Simulation summary

At the r2SCAN meta-GGA level, hexagonal GeO2 shows a net spin moment of 0.0 μ_B/atom.